{"compound": "(101)-oriented alpha-cristobalite SiO₂ with a silanol number of 4.9 OH/nm2 (all single silanols)", "system": "reaction O-SiHMe2* + H → O-SiHMe(CH2)* + H2 (hydrogen abstraction by a radical; following O-H* + SiH2Me2 → O-SiHMe2* + H2; the grafted Si is bonded to one O of the surface), in-plane supercell area of 1.63 nm²", "method": "r2SCAN+rVV10", "vacuum-aligned highest occupied eigenvalue of the initial slab [eV]": -7.60, "vacuum-aligned lowest empty level of the slab before the surface reaction [eV]": -1.40, "outward dipole moment of the cell at the transition state relative to the unreacted surface [e Å]": -0.12}